DFT results

Crystal	System	Method	Remark	k_f,H/k_f,D at 125 °C	k_f,H/k_f,D at 400 °C	Reverse-rate isotope ratio, H over D, at T = 125 °C	Reverse-rate isotope ratio, H over D, at T = 400 °C
near-interface dangling-bond defect on a Si atom bonded to three C atoms, in SiO₂ on the polar (0001)/(000-1) surfaces of 4H-SiC	0.8 Å into the 4H-SiC from interface 1, the Si face, (0001), of 4H-SiC against SiO2, total charge 0, reaction: Si-H + H2O → Si-OH + H2	r2SCAN + harmonic transition-state theory	one path at one site in one model; only H's modes are counted; no tunnelling; not checked against measurements	3.4	1.9	1.2	1.3
O vacancy near the interface of monoclinic HfO₂(001) on amorphous SiO₂	2.2 Å into the amorphous SiO2 from interface 1, total charge 0, reaction: among the atoms of Si-Si + HF, a step that breaks Hf-F, O-Si, Si-F, Si-O and Si-H and forms Si-H and Si-F	r2SCAN + harmonic transition-state theory	one path at one site in one model; a more direct path may be much lower; only H's modes are counted, with one too many at the saddle; no tunnelling; not checked against measurements	1.1	1.1	1.1	1.1